crystal  space group  case  theory  remark  result
As2Be2Ca  P-3m1  holes  HSE06+SOC  -  Seebeck coefficient at 600 K (doping 1e+18 per cm³) 452 μV/K; Seebeck coefficient at 600 K (doping 1e+19 per cm³) 265 μV/K; Seebeck coefficient at 600 K (doping 1e+20 per cm³) 127 μV/K
CoSb3 skutterudite  -  holes  HSE06+SOC  -  Seebeck coefficient at 600 K (doping 1e+18 per cm³) 332 μV/K; Seebeck coefficient at 600 K (doping 1e+19 per cm³) 162 μV/K; Seebeck coefficient at 600 K (doping 1e+20 per cm³) 112 μV/K
HgGa4P4Se  R3m  electrons  r2SCAN+SOC  -  Seebeck coefficient at 600 K (doping 1e+18 per cm³) -444 μV/K; Seebeck coefficient at 600 K (doping 1e+19 per cm³) -286 μV/K; Seebeck coefficient at 600 K (doping 1e+20 per cm³) -187 μV/K; Seebeck coefficient at 600 K (doping 1e+21 per cm³) -84 μV/K
CuInHfS4  Imma  electrons  HSE06+SOC  -  Seebeck coefficient at 600 K (doping 1e+18 per cm³) -476 μV/K; Seebeck coefficient at 600 K (doping 1e+19 per cm³) -282 μV/K; Seebeck coefficient at 600 K (doping 1e+20 per cm³) -125 μV/K; Seebeck coefficient at 600 K (doping 1e+21 per cm³) -54 μV/K
GaMgTm  P-62m  holes  HSE06  -  Seebeck coefficient at 600 K (doping 1e+18 per cm³) -29 μV/K; Seebeck coefficient at 600 K (doping 1e+19 per cm³) -28 μV/K; Seebeck coefficient at 600 K (doping 1e+20 per cm³) -27 μV/K; Seebeck coefficient at 600 K (doping 1e+21 per cm³) 26 μV/K
F2MgO6S2  P-3  holes  r2SCAN+SOC  The holes are so heavy that they may hop rather than move in bands, which the calculation assumes  Seebeck coefficient at 600 K (doping 1e+18 per cm³) 910 μV/K; Seebeck coefficient at 600 K (doping 1e+19 per cm³) 712 μV/K; Seebeck coefficient at 600 K (doping 1e+20 per cm³) 513 μV/K; Seebeck coefficient at 600 K (doping 1e+21 per cm³) 313 μV/K
P4RuSi4  P1  electrons  r2SCAN+SOC  -  Seebeck coefficient at 600 K (doping 1e+18 per cm³) -617 μV/K; Seebeck coefficient at 600 K (doping 1e+19 per cm³) -421 μV/K; Seebeck coefficient at 600 K (doping 1e+20 per cm³) -238 μV/K; Seebeck coefficient at 600 K (doping 1e+21 per cm³) -105 μV/K
Ag3VS4  Pmn21  electrons  r2SCAN+SOC  The undoped crystal's own electrons and holes change the coefficient by 10 μV/K or more up to 10¹⁸ per cm³ at 600 K and up to 10¹⁹ at 900 K, and the second set's often at heavier doping and lower temperature too. Those values, of which some even have their sign reversed, hang on the gap, and on giving electrons and holes the same relaxation time. r2SCAN usually makes a gap too narrow. HSE06 gives these bands a gap of 1.38 eV  Seebeck coefficient at 600 K (doping 1e+18 per cm³) -694 μV/K; Seebeck coefficient at 600 K (doping 1e+19 per cm³) -565 μV/K; Seebeck coefficient at 600 K (doping 1e+20 per cm³) -367 μV/K; Seebeck coefficient at 600 K (doping 1e+21 per cm³) -168 μV/K
F6PtRb2  P-3m1  holes  r2SCAN+SOC  The holes are so heavy that they may hop rather than move in bands, which the calculation assumes  Seebeck coefficient at 600 K (doping 1e+18 per cm³) 834 μV/K; Seebeck coefficient at 600 K (doping 1e+19 per cm³) 636 μV/K; Seebeck coefficient at 600 K (doping 1e+20 per cm³) 437 μV/K; Seebeck coefficient at 600 K (doping 1e+21 per cm³) 233 μV/K
Zr(H2PO4)(PO4)·2H2O  P21  electrons  HSE06+SOC  The electrons are so heavy that they may hop rather than move in bands, which the calculation assumes  Seebeck coefficient at 600 K (doping 1e+18 per cm³) -777 μV/K; Seebeck coefficient at 600 K (doping 1e+19 per cm³) -579 μV/K; Seebeck coefficient at 600 K (doping 1e+20 per cm³) -381 μV/K; Seebeck coefficient at 600 K (doping 1e+21 per cm³) -188 μV/K
CuPSiZr  P4/nmm  holes  HSE06+SOC  -  Seebeck coefficient at 600 K (doping 1e+18 per cm³) -11 μV/K; Seebeck coefficient at 600 K (doping 1e+19 per cm³) -11 μV/K; Seebeck coefficient at 600 K (doping 1e+20 per cm³) -12 μV/K; Seebeck coefficient at 600 K (doping 1e+21 per cm³) -11 μV/K
alpha-Al2O4Sr  -  electrons  r2SCAN+SOC  -  Seebeck coefficient at 600 K (doping 1e+18 per cm³) -477 μV/K; Seebeck coefficient at 600 K (doping 1e+19 per cm³) -282 μV/K; Seebeck coefficient at 600 K (doping 1e+20 per cm³) -112 μV/K
O9Sr4V2  P-3c1  holes  HSE06+SOC  The holes are so heavy that they may hop rather than move in bands, which the calculation assumes  Seebeck coefficient at 600 K (doping 1e+18 per cm³) 863 μV/K; Seebeck coefficient at 600 K (doping 1e+19 per cm³) 664 μV/K; Seebeck coefficient at 600 K (doping 1e+20 per cm³) 466 μV/K; Seebeck coefficient at 600 K (doping 1e+21 per cm³) 264 μV/K
LiNbO3-type ZnTiO3  R3c  holes  HSE06+SOC  -  Seebeck coefficient at 600 K (doping 1e+18 per cm³) 777 μV/K; Seebeck coefficient at 600 K (doping 1e+19 per cm³) 579 μV/K; Seebeck coefficient at 600 K (doping 1e+21 per cm³) 202 μV/K
Ba2O5Sc2  P4/mmm  electrons  r2SCAN+SOC  -  Seebeck coefficient at 600 K (doping 1e+18 per cm³) -545 μV/K; Seebeck coefficient at 600 K (doping 1e+19 per cm³) -348 μV/K; Seebeck coefficient at 600 K (doping 1e+20 per cm³) -165 μV/K; Seebeck coefficient at 600 K (doping 1e+21 per cm³) -46 μV/K
C3N6Sm2  C2/m  electrons  HSE06  -  Seebeck coefficient at 600 K (doping 1e+18 per cm³) -657 μV/K; Seebeck coefficient at 600 K (doping 1e+19 per cm³) -459 μV/K; Seebeck coefficient at 600 K (doping 1e+20 per cm³) -261 μV/K; Seebeck coefficient at 600 K (doping 1e+21 per cm³) -73 μV/K